NbYSi (space group P4/nmm), (1 0 0) facet, 11.9 Å thick film by PBEsol => surface energy 1.96 J/m²
Zn6Co6Mg (space group Immm), neutral Co_{Zn} (site 2 of 3), relative to the pure elements, supercell of 26 atoms by SevenNet-l3i5 (machine-learned potential) => formation energy 0.59 eV